DFT results

FeO in P1̄, No. 2
functional: r²SCAN
density ρ: 6.19 g/cm³
signed distance to the hull of all other phases (positive above): 179 meV atom⁻¹
E_coh per atom: 5.01 eV/atom
DOS at the Fermi level: 0.20 per eV per atom
experiment: FeO (Fm-3m): cohesive energy = 932 kJ/mol (heats of formation); FeO (wüstite, Fm-3m): density = 5.7 g/cm³

ReNi₉Ga₂ in P4/mmm, No. 123
functional: r²SCAN
density ρ: 10.58 g/cm³
signed distance to the hull of all other phases (positive above): 30 meV atom⁻¹
E_coh per atom: 4.76 eV/atom
DOS at the Fermi level: 0.61 per eV per atom

CsFe₂Se₃ in Cmcm, No. 63
functional: r2SCAN+rVV10
density ρ: 4.85 g/cm³
signed distance to the hull of all other phases (positive above): -44 meV atom⁻¹
E_coh per atom: 3.94 eV/atom

MnAlF5 in Cmcm
functional: r2SCAN+rVV10
density ρ: 3.53 g/cm³
signed distance to the hull of all other phases (positive above): 19 meV atom⁻¹
E_coh per atom: 5.12 eV/atom
experiment: MnAlF5 (Ama2): density = 3.52 g/cm³ (pycnometry)

AlVO₄ in P1̄, No. 2
functional: r²SCAN
density ρ: 3.33 g/cm³
signed distance to the hull of all other phases (positive above): -36 meV atom⁻¹
E_coh per atom: 6.13 eV/atom

RaCd2I4F2 in R-3m
functional: r2SCAN+rVV10
density ρ: 5.80 g/cm³
signed distance to the hull of all other phases (positive above): 73 meV atom⁻¹
E_coh per atom: 3.09 eV/atom

SbSeOF₇ in P2₁/m, No. 11
functional: r2SCAN+D4
density ρ: 3.85 g/cm³
signed distance to the hull of all other phases (positive above): -36 meV atom⁻¹

Pb₂OsI₆ in P2₁/c, No. 14
functional: r2SCAN+rVV10
density ρ: 7.38 g/cm³
signed distance to the hull of all other phases (positive above): 151 meV atom⁻¹
E_coh per atom: 2.95 eV/atom